Calculated properties

T2-V5B2Si, -1% uniaxial strain along [110]
functional: r2SCAN
electronic DOS in a window of about ±0.4 eV centered on the Fermi energy: 0.396 states/eV per atom
total energy per atom referenced to zero strain: 1.496 meV/atom
uniaxial stress (tension positive): -4.359 GPa

HfRhGe (P-62m), +3% biaxial strain in the (10-10) plane
functional: r2SCAN
average volume per atom: 17 Å3/atom

ordered Sc0.5Al0.5N (P-3m1, No. 164), +3.6% shear strain between [1-100] and [0001]
functional: MACE-MPA-0 (machine-learned potential)
total energy per atom referenced to zero strain: 5.720 meV/atom
shear stress τ: 5.101 GPa

La3ScAl2O9 (Cmmm, No. 65)
functional: PBEsol
formation energy per atom: -3.4 eV/atom

TaMo2 (Fmmm, No. 69)
functional: PET-MAD-S 1.6 (machine-learned potential)
average volume per atom: 16 Å3/atom

CoPd (P-6m2, No. 187), on the lattice of CoCu
functional: PW91
theoretical electronic band gap: 0.0 eV
experiment: unstrained Pd0.5Co0.5 (alloy): band gap = 0 eV (metallic, no gap)

FeCo2MnNi4 (P-4m2, No. 115)
functional: MACE-MPA-0 (machine-learned potential)
remark: without LO-TO splitting
maximum zone-center phonon frequency (no LO-TO splitting): 259 cm^-1

ordered Al0.5Ga0.5As (Pmc2_1, No. 26)
functional: HSE06
theoretical electronic band gap: 1.8 eV